Computed values

1. silicon (Fd-3m, cubic), stretched along [221], otherwise unconstrained: r²SCAN (remark: not checked against measurements) engineering tensile strain at peak stress 22.5 %
2. aluminium oxide (R-3c, rhombohedral), corundum lattice, stretched along [0001] with full lateral and shear relaxation: PBEsol (remark: not checked against measurements; in r2SCAN an instability sets in before the peak) engineering tensile strain at peak stress 20 %
3. tantalum mononitride (P-6m2, hexagonal), WC structure, under uniaxial tensile stress along [10-10]: RPBE (remark: not checked against measurements) engineering tensile strain at peak stress 18.8 %
4. silicon carbide (F-43m, cubic), stretched along [111], otherwise unconstrained: r²SCAN (remark: not checked against measurements) engineering tensile strain at peak stress 15 %
5. gallia (C2/m, monoclinic), isostructural with β-Ga2O3, a > c > b, 104° between a and c, [101] tensile strain under uniaxial stress conditions: r²SCAN (remark: not checked against measurements) engineering tensile strain at peak stress 10.9 %
6. scandium trialuminide (Pm-3m, cubic), Cu3Au-type (L1_2), tensile loading in the [100] direction, zero transverse and shear stresses: PBEsol (remark: not checked against measurements; in r2SCAN an instability sets in before the peak) engineering tensile strain at peak stress 30 %
7. tungsten (Im-3m, cubic), stretched along [221], otherwise unconstrained: RPBE (remark: not checked against measurements) engineering tensile strain at peak stress 26.4 %
8. zinc(II) oxide (P6_3mc, hexagonal), wurtzite, uniaxial tension along [10-10], all other stress components relaxed: PBEsol (remark: not checked against measurements) engineering tensile strain at peak stress 15 %
9. gallium(III) arsenide (F-43m, cubic), stretched along [111], otherwise unconstrained: PBEsol (remark: not checked against measurements) engineering tensile strain at peak stress 16 %
10. carbon (Fd-3m, cubic), stretched along [110], otherwise unconstrained: RPBE (remark: not checked against measurements; in r2SCAN an instability sets in before the peak) engineering tensile strain at peak stress 25 %
11. InP (F-43m), in tension along [210], other stresses relaxed: PBEsol (remark: not checked against measurements) engineering tensile strain at peak stress 21 %
12. iridium (Fm-3m, cubic), stretched along [110], otherwise unconstrained: PBEsol (remark: not checked against measurements; in r2SCAN an instability sets in before the peak) engineering tensile strain at peak stress 10 %